DFT results

CoWGe₂Si₂ (P4/mmm, #123), W_Ge⁰, 24-atom cell | rMS-RPBEl | average DOS within approximately ±0.4 eV of the Fermi level: 0.348 states/eV per atom
AlAg₇ (Fm-3m, #225), Alᵢ⁰, 32-atom cell | HISS | average DOS within approximately ±0.4 eV of the Fermi level: 0.233 states/eV per atom
Ge7C (Imm2), neutral Ge vacancy (site 5 of 7), 32-atom cell | r2SCAN (remark: doubtful: the result may have an error that comes from the set-up or the analysis) | average outward displacement of the defect's nearest neighbors: 0.576 Å
AlAg₄Cu₄ (Cm, #8) | r2SCAN+D3(BJ)-ATM+SOC (remark: doubtful: it includes the strain energy of another functional's geometry) | formation energy from the elements: 0.06 eV per atom
PbZn₃S₄ (Pm-3m, #221) | SevenNet-l3i5 (machine-learned potential) | formation energy from the elements: -0.37 eV per atom
Ta₄HfCN₃ (Cm, #8) | r2SCAN | crystallographic density D_x: 14.78 g/cm^3 | mean distance to the closest neighbouring atom: 2.168 Å | unit-cell parameter a: 9.837 Å | b-axis length: 4.409 Å | lattice constant c: 6.963 Å | angle between the a and c axes of the conventional cell: 134.6 °
Cs2Li3GaO4 (Ibam) | optB88-vdW | computed largest gap near E_F: 3.986 eV | computed gap between the highest occupied and lowest unoccupied levels: 3.986 eV
CaBaSb (P4/nmm, #129), (100) surface plane, 7.4 Å film | PBEsol | average DOS within approximately ±0.2 eV of the Fermi level: 1.230 states/eV per atom
PtTaS₂Se₂, Cl_Se (next to 2 Pt and 1 Ta) in a sheet, 25% Cl | PBEsol | average DOS within approximately ±0.4 eV of the Fermi level: 0.357 states/eV per atom
Au₆SrBa₂ (P6/mmm, #191), (10-10) surface plane, 21.4 Å film | HISS | average DOS within approximately ±0.2 eV of the Fermi level: 0.260 states/eV per atom
PdCs₃H₅ (P4/mbm, #127) | r2SCAN | computed largest gap near E_F: 2.548 eV | computed gap between the highest occupied and lowest unoccupied levels: 2.548 eV
ordered In₀.₅Al₀.₅P₀.₅Sb₀.₅ (P3m1, #156) | PBEsol (remark: without LO-TO splitting) | maximum zone-center phonon frequency (no LO-TO splitting): 403 cm^-1
Cd3Hg2Te5 (Imm2), (100) surface, 6.9 Å film | PBEsol | E_vac − E_VBM: 5.08 eV
Au₃Pt₂Cr₃ (Cmmm, #65) | PET-OMat-S (machine-learned potential) (remark: not the ground state) | V/N: 16.2 Å³ per atom
LiNaTe (P-62m, #189), As_Te (next to 6 Li and 3 Na), 1 in 9 | DD-RSH-CAM | computed largest gap near E_F: 2.178 eV | total spin magnetic moment of the cell: 1 μ_B | highest spin magnetic moment among all atomic sites: 0.303 μ_B
Mg11YCu (C2/m), neutral Cu-on-Mg antisite (next to 1 Cu, 12 Mg and 1 Y), 52-atom cell, from the pure elements | r2SCAN+SOC (remark: doubtful: it includes the strain energy of another functional's geometry) | energy of formation: 0.56 eV
ordered In₀.₁₂₅Ga₀.₇₅Al₀.₁₂₅P (P1, #1), V_P⁰ (site 4 of 8), 32-atom cell, from the pure elements | r2SCAN+D3(BJ)-ATM | energy of formation: 2.66 eV
Pd₇ZrAs₂ (I4/mmm, #139) | PBEsol | formation energy from the elements: -0.56 eV per atom
rock-salt scandium monoselenide (Fm-3m, #225), (110) surface plane, 15.3 Å film | LDA (remark: doubtful: it includes the strain energy of another functional's geometry) | E_surf: 1.05 J m⁻²
Pt₂Ir (P-3m1, #164), (10-10) surface plane, 7.2 Å film | r2SCAN+SOC | work function: 5.52 eV
CuRh₃ (C2/m, #12) | HSE12s | average DOS within approximately ±0.4 eV of the Fermi level: 0.797 states/eV per atom
SnBa₃Cl₂ (Immm, #71) | r2SCAN | average DOS within approximately ±0.2 eV of the Fermi level: 0.198 states/eV per atom
RhMo₃ (Pm-3n, #223) | LDA | average DOS within approximately ±0.4 eV of the Fermi level: 1.195 states/eV per atom
Pt₃Fe₂V (P4/mmm, #123) | HSE06 | average DOS within approximately ±0.2 eV of the Fermi level: 0.482 states/eV per atom | spin polarization near E_F: -17.56 % | highest spin magnetic moment among all atomic sites: 3.473 μ_B